With LAK ΔSCF on r²SCAN geometries, we obtain for the O atom (of those within 4 Å) whose 1s level changes most at an O vacancy holding one H (charge -1; with two electrons trapped on metals) in amorphous Ga-Zn oxide (Ga:Zn = 1:2) (remark: not checked against measurements; a learned potential made the glass; some sites may ionize in a larger cell; some sites include a lasting rearrangement of the glass; most sites are probably less stable than at charge +1) a dispersion (1 s.d.) of oxygen 1s core-level shifts among 23 sites of 0.35 eV.
Calculations on dissolved Cd in Ta2N (P-31m) (rich limits set by the pure elements or spontaneous vacancies, ignoring other compounds) with PBEsol on r²SCAN geometries (remark: the same calculation in r2SCAN missed its lab check) yield a Ta-rich equilibrium activation enthalpy of diffusion via V_Ta, with its most stable site as the zero of energy of 6.33 eV and an activation energy for Ta-vacancy-mediated diffusion at equilibrium under N-rich conditions, referenced to the most stable site of 4.75 eV.
With r2SCAN, we obtain for an excess In atom in non-crystalline ZrB$_2$ (relaxed from the largest voids, mean over sites) (remark: a learned potential made the glass) a Bader partial charge of indium at rest, not at the saddle point of -0.13 e, a Bader volume of In at rest of 18.8 Å^3, a magnetic moment of In at its equilibrium site of 0 Bohr magnetons and a nearest-neighbor distance of In in the relaxed structure of 2.29 Å.
With HSE06, we obtain for Al on Si's site next to Al on Si's site in HfSiO4 (I41/amd) (in its lowest form at each charge) (remark: not checked against measurements) a formation energy change ΔE$_{form}$ of the defect in charge state 0 for a -1.5% hydrostatic change in cell volume of 181 meV, a formation energy change ΔE$_{form}$ of the defect in charge state 0 for a +1.5% hydrostatic change in cell volume of -187 meV, a change in defect formation energy at -2% biaxial strain in the (001) plane for charge state 0 of 53 meV, a change in defect formation energy at +2% biaxial strain in the (001) plane for charge state 0 of -63 meV, a change in defect formation energy at -1% strain under uniaxial stress along [100] for charge state 0, most favorable orientation of -8 meV and a change in defect formation energy at +1% strain under uniaxial stress along [100] for charge state 0, most favorable orientation of -38 meV.
With HSE06, we obtain for a complex of W incorporated on the Hf sublattice and a missing O atom in m-hafnium dioxide (on the O site with 3 Hf neighbours at a mean 2.08 Å, net spin 3 μB at charge -1 and 2 μB at charge -2) (remark: the spin is unsure) a mass-weighted displacement ΔQ between charge states -1 and -2 of 2.93 amu^½ Å and a peak atomic displacement for the -1/-2 charge-state pair of 0.17 Å.
Calculations on an oxygen divacancy in zircon-type ZrSiO$_4$ (charge -3, spin 1/2, about C1 symmetry, nucleus: Zr with 6 O at 2.20 to 2.68 Å and 1 Zr at 3.09 Å, with the most spin) with HSE06 (remark: hardly checked against measurements for such a metal; the orbital term is left out, and may be large; the isotropic part lacks core polarization) yield a ⁹¹Zr anisotropic hyperfine coupling constant b (A∥ = a + 2b) of 15.0 MHz.
With RPBE//r²SCAN+rVV10, we obtain for the reaction As4(g) → As4* (adsorption of a growth species) on clean (110)-oriented GaSb surface (1.58 nm² cell) (remark: not checked against measurements) an adsorption energy E$_{ads}$ (negative if bound) of 0.18 eV.
With HSE06, we obtain for oxygen interstitial defect in amorphous In-Ga-Zn oxide of metal composition In:Ga:Zn = 2:1:2 (at a site where it rests at charge 0 as a peroxide ion, with O bonded to Ga at 2.12 Å, In at 2.23 Å, and O bonded to Ga at 1.94 Å, Zn at 1.97 Å) (remark: a learned potential made the glass; not checked against measurements, and a related check on crystals missed; a single hole may be bound too weakly; one site in one model; includes a lasting rearrangement of the glass) a (-1/0) thermodynamic transition level below the conduction band edge of 0.54 eV, a (-2/-1) thermodynamic transition level below the conduction band edge of 1.38 eV, a (-1/0) thermodynamic transition level above the valence band edge of 1.83 eV and a (-2/-1) thermodynamic transition level above the valence band edge of 1.00 eV.
With PBEsol ΔSCF on r²SCAN+rVV10 geometries, we obtain for a C atom (in C8H13HfO; bonded to H, 2 C and Hf; one of 4 alike) of the adsorbed product of the step O-H* + Hf(MeCp)2Me(OMe) → O-Hf(MeCp)Me(OMe)* + MeCpH on α-cristobalite SiO$_2$(101) surface with 4.9 single silanol groups per nm² (coverage 0.61 per nm²) (remark: not checked against measurements; the product may have lower forms) a core-level C 1s binding-energy shift (relative to C bonded to H, 2 C and Hf in gaseous Hf(MeCp)2Me(OMe), a mean over 4 such atoms) of 0.24 eV.
Calculations on Ru(CH$_2$CHCHCH$_2$)(CO)$_3$(ads) → Ru(CH$_2$CHCHCH$_2$)(CO)$_2$(ads) + CO(ads) on O-covered Ru(0001), initial O coverage 10.1 atoms nm⁻² (1.59 nm² cell) with harmonic transition-state theory on r²SCAN+rVV10//rev-vdW-DF2 (remark: the same calculation in rev-vdW-DF2 missed its lab check on clean surfaces' barriers; a ligand is bound by another atom than usual; the barrier may be too high, as the path starts above the reactants' lowest state; the saddle has no imaginary mode on a rigid slab; may be too fast, as any rise to the separated fragments isn't counted) yield a log10(k$_f$/s⁻¹) at 200 °C of 8.2, a log10(k$_f$/s⁻¹) at 300 °C of 9.1 and a log10(k$_f$/s⁻¹) at 400 °C of 9.7.
With HISS, we obtain for an O vacancy with added F near the interface of Si4O5N2 on Si(001) (0.6 Å into the amorphous Si4O5N2 from interface 1) (remark: one site in one model; not checked against measurements) an E$_b$(F) at constant q = +1 (vs. free F atom, E$_b$ > 0 means bound) of 6.97 eV, an E$_b$(F) at constant q = 0 (vs. free F atom, E$_b$ > 0 means bound) of 5.99 eV, an E$_b$(F) at constant q = -1 (vs. free F atom, E$_b$ > 0 means bound) of 6.88 eV, a F binding energy with respect to the isolated atom, Fermi energy at the valence-band edge of Si (positive if binding is favourable) of 6.62 eV, a binding energy relative to an isolated F atom with the Fermi level at Si midgap (positive = bound) of 5.99 eV and an E$_b$ vs. free F atom (E$_F$ = E$_C$ of Si, positive if bound) of 6.51 eV.
Calculations on an O atom (bonded to 3 In and 1 Ga; 2.49 Å from the defect) at an O vacancy holding two H (charge 0; as two H on metals; the missing O was bonded to 3 In and 1 Zn; nearest metals In at 2.1 Å, In at 2.1 Å, Zn at 2.3 Å, In at 2.5 Å and Zn at 2.9 Å) in amorphous In-Ga-Zn oxide (In:Ga:Zn = 3:1:1) with r2SCAN (remark: such values missed their lab check; a learned potential made the glass) yield a ¹⁷O QCC (C_Q) of 1.86 MHz and an EFG tensor asymmetry of 0.72.
With RPBE ΔSCF on r²SCAN+rVV10 geometries, we obtain for a surface Ti atom (bonded to 8 Si, and to Cl of the adsorbate; 0.1 Å above the adsorbate-free surface's top heavy atom; one of 2 alike) beside intact adsorbed WCl5 on bare, unpassivated (001) surface of the C54 polymorph of TiSi$_2$ (coverage 0.64 per nm²) (remark: its lab check passed, but had no case like this; the thin slab distorts; the surface is metastable, as it has a lower form; at best metastable, as a reacted form is lower) a Ti 2p3/2 CLS relative to the substrate component of 0.65 eV.
Calculations on an O atom (bonded to 1 Ti at 1.95 Å and 3 Hf at 2.03 to 2.70 Å; 2.8 Å from the defect's centre; 1.9 Å into the amorphous HfO2 from the electrode's outer plane) at interstitial N (0.3 Å outside the electrode's outer plane) in a stack of Ti$_3$AlC(001)/a-HfO$_2$/Ti$_3$AlC(001) MIM structure with LAK ΔSCF on r²SCAN geometries (remark: atoms' shifts narrowly missed their lab check; one small model of the interface; the stack's own moments are left out; the oxide's binding energies are probably too high) yield an O 1s BE (vs. E$_F$, calibrated to one measured line) of 531.15 eV.
With r2SCAN, we obtain for C on O's site in alpha-Al2O3 (R-3c) (net spin 1 μB at charge -1 and 0 μB at charge -2, in a metastable form at charge -1) (remark: such values missed their lab check) an emission FWHM at 0 K for electron capture in charge state -1 of 0.75 eV and an emission bandwidth at 0 K for hole capture by a center of charge -2 of 0.73 eV.
With DD-PBE0 on r²SCAN geometries, we obtain for an excess Ti atom in non-crystalline SiO$_2$ (Fermi level at mid-gap) (remark: not checked against measurements; a learned potential made the glass) a most stable charge state of 2 e.
With PBEsol on HSE06 geometries, we obtain for a complex of Zn incorporated on the Al sublattice and a missing N atom in aluminum nitride (charge +1, spin 1/2, about Cs symmetry, nucleus: Al with 4 N at 1.88 to 1.91 Å, 2.99 Å from the atom with the most spin, mean of 2 alike) an aluminum-27 nuclear quadrupole coupling eQV_zz/h of -2.78 MHz and a net unpaired spin inside the atomic Voronoi polyhedron of 0.003 electrons.
With binary-encounter-Bethe (BEB) theory on G0W0 levels//ωB97X-D3(BJ), we obtain for gaseous B(NCO)3 (name: tris(isocyanato)borane) (remark: not checked against measurements) a total ionisation cross section σ$_{ion}$ for 12 eV electrons of 0.0453 Å², a total ionisation cross section σ$_{ion}$ for 15 eV electrons of 0.995 Å², a total ionisation cross section σ$_{ion}$ for 20 eV electrons of 3.38 Å², a total ionisation cross section σ$_{ion}$ for 30 eV electrons of 8.03 Å², a total ionisation cross section σ$_{ion}$ for 50 eV electrons of 12.8 Å² and a total ionisation cross section σ$_{ion}$ for 70 eV electrons of 14.4 Å².
With optB88-vdW//rev-vdW-DF2, we obtain for MoO$_2$Br$_2$* + SiH$_3$* → MoO$_2$Br* + SiH$_3$Br* over the Mo/Si-terminated (110) surface of the tetragonal polymorph of MoSi$_2$ (remark: the same calculation in rev-vdW-DF2 missed its lab check; close to its periodic image, so may depend on the cell's size) a barrier height from the separately adsorbed reactants of 0.68 eV.
Calculations on solid B3S3Br3 (SMILES BrB1SB(Br)SB(Br)S1) (molecular crystal, space group P21/c, 4 formula units per primitive cell) with rev-vdW-DF2 (remark: this method missed its lab check on differences between like compounds; probably too high, as the crystal has no thermal expansion or disorder) yield a ΔS$_{subl}$ (T = 298 K, P = 1 bar) of 189 J/(mol K).
Calculations on the reaction H2 → H* + H* (dissociative adsorption) on bare wurtzite ZnO(10-10) (1.34 nm² cell) with r²SCAN+rVV10 (remark: this method missed its lab check on barriers; a product with both H on O may be much lower) yield a ΔE‡_rev of 0.37 eV.
With binary-encounter-Bethe (BEB) theory on G0W0 levels//ωB97X-D3(BJ), we obtain for gaseous CHClI2 (name: chlorodiiodomethane) (remark: not checked against measurements) an incident electron energy at maximum ionization cross section of 59 eV.
Calculations on the As recoil in aluminum arsenide (#216) (bonded to 4 Al, 144-atom cell at 0 K, kicked about 3° off [-1-1-1], 3° from pointing at a bonded neighbour, on a line that passes 0.1 Å from the Al atom 2.5 Å ahead, one trajectory after a recoil of 11.9 eV) with r²SCAN molecular dynamics yield an elapsed time t at peak PE of 83.5 fs, a PKA displacement magnitude Δr at maximum E$_{pot}$ of 1.16 Å, a closest approach between any two aluminum atoms in the cell of 2.54 Å, an Al–As distance of closest approach in the simulation cell of 1.84 Å and a closest approach between any two arsenic atoms in the cell of 3.05 Å.
With HSE06, we obtain for a complex of B incorporated on the Si sublattice and O incorporated on the N sublattice in β-silicon nitride (on the N site with 3 Si neighbours at a mean 1.74 Å, net spin 1 μB at charge -1 and 0 μB at charge -2, in a metastable form at charge -2) (remark: one charge is never the lowest (negative U); the pair isn't bound at some charges; such values missed their lab check) an emission bandwidth at 0 K for hole capture by a center of charge -2 of 0.82 eV.